First-principles data

When Pb_P (site 5 of 7) in Ag₃P₁₁ (space group Cm) (1 out of 22) is calculated with DFT (PBEsol), the substitution energy is 1.10 eV.

We ran DFT (PBEsol) on Tl_In in Y₆In₂N (space group Fm-3m) (1 out of 8) and found that its substitution energy is 0.21 eV.

We ran vdW-DF2 on F_O (site 4 of 4) in K₆CuSi₂O₈ (space group P-1) (1 out of 16) (remark: doubtful: it includes the strain energy of another functional's geometry) and found that its substitution energy is -0.85 eV.

When Au_Pt in RuPtAl₂ (space group P4/mmm) (1 out of 8) is calculated with r²SCAN+rVV10, the substitution energy is 1.80 eV.

When Bi substituting for Se (site 2 of 3) in HfSe3 (space group P21/m) (1 in 24) is calculated with MS0 (remark: doubtful: it includes the strain energy of another functional's geometry), the substitution energy is 1.46 eV.

We ran HSE06 hybrid DFT on Mo_Cu in spinel GeCu₂O₄ (space group I4₁/amd) (1 out of 8) (remark: doubtful: it includes the strain energy of another functional's geometry) and found that its substitution energy is 0.01 eV.

We ran PBEsol+D3 on P substituting for Te (next to 2 Cd and 2 Zn) in CdZn2SeTe2 (space group Cm) (1 in 12) (remark: doubtful: it includes the strain energy of another functional's geometry) and found that its substitution energy is 0.94 eV.

When Al-site vanadium in β1-Cu₃Al (space group Fm-3m) (1 out of 8) is calculated with r²SCAN+rVV10 (remark: doubtful), the substitution energy is 1.55 eV.

We ran DFT (PBEsol) on Ge_Al in BiRu₂AlO₆ (space group R3) (1 out of 4) and found that its substitution energy is 3.50 eV.

When Zr_Hf in MgHfPd₂ (space group Fm-3m) (1 out of 8) is calculated with PET-OMat-S (machine-learned potential), the substitution energy is 0.04 eV.

When Si_As in arsenic tritelluride (space group P-1) (1 out of 18) is calculated with rVV10, the substitution energy is 0.45 eV.

We ran r²SCAN+rVV10 on S substituting for Br in KHBr2 (space group I4/mcm) (1 in 16) and found that its substitution energy is 2.31 eV.